formula; space group; method; result
hexagonal Pt6YB2; P6/mmm, no. 191; GGA-PBEsol; "c33 432.1 GPa; c44 20.72 GPa; Poisson's ratio (Hill) 0.377"
CaLiBi; I4/mmm; HSE; "c33 75.22 GPa; c44 11.04 GPa; Poisson's ratio (Hill) 0.280; longitudinal acoustic velocity (polycrystalline average) 3.285 km s⁻¹; polycrystalline shear wave velocity 1.816 km s⁻¹; elastic-constant Debye temperature TD 198.8 K"
tetragonal Mo3Nb; P42/mmc, no. 131; GGA-PBEsol; "c33 430.9 GPa; c44 43.70 GPa; Poisson's ratio (Hill) 0.369; longitudinal acoustic velocity (polycrystalline average) 5.930 km s⁻¹; polycrystalline shear wave velocity 2.703 km s⁻¹; elastic-constant Debye temperature TD 359.3 K"
tetragonal FePtCaSi2; I-4m2, no. 119; HSE; "c33 217.3 GPa; c44 85.68 GPa; Poisson's ratio (Hill) 0.214; longitudinal acoustic velocity (polycrystalline average) 5.928 km s⁻¹; polycrystalline shear wave velocity 3.576 km s⁻¹; elastic-constant Debye temperature TD 467.2 K"
Nb2Rh; I4/mcm; GGA-PBEsol; "c33 374.3 GPa; c44 67.28 GPa; Drude plasma energy ħω_p averaged over directions 3.415 eV; basal-plane Drude plasma energy ħω_p 3.428 eV; ħω_p,c 3.389 eV; ⟨ρλ⟩ (orientational average) 14.50 10⁻¹⁶ Ω m²"
hexagonal Ta2MgC; P63/mmc, no. 194; GGA-PBEsol; "c33 235.1 GPa; c44 91.01 GPa; Poisson's ratio (Hill) 0.247; longitudinal acoustic velocity (polycrystalline average) 5.046 km s⁻¹; polycrystalline shear wave velocity 2.925 km s⁻¹; elastic-constant Debye temperature TD 388.2 K"
tetragonal ZnLuNO; P4/mmm, no. 123; GGA-PBEsol; "c33 425.4 GPa; c44 107.3 GPa; Poisson's ratio (Hill) 0.238; longitudinal acoustic velocity (polycrystalline average) 5.782 km s⁻¹; polycrystalline shear wave velocity 3.389 km s⁻¹; elastic-constant Debye temperature TD 491.9 K"
LuCuOTe; P4/nmm; GGA-PBEsol; "c33 118.4 GPa; c44 26.64 GPa; Poisson's ratio (Hill) 0.312; longitudinal acoustic velocity (polycrystalline average) 3.884 km s⁻¹; polycrystalline shear wave velocity 2.029 km s⁻¹; elastic-constant Debye temperature TD 260.7 K"